First-principles data

## orthorhombic ZnRb3Cl6 (No. 36)
r2SCAN+rVV10 results
formation energy: -1.79 eV/atom

## cubic Al2La6N (No. 225)
r²SCAN results
formation energy: -0.53 eV/atom

## trigonal PuTh2O6 (No. 164)
r²SCAN results
formation energy: -3.98 eV/atom

## rhombohedral ReBaLi3N3 (No. 148)
r²SCAN results
formation energy: -0.77 eV/atom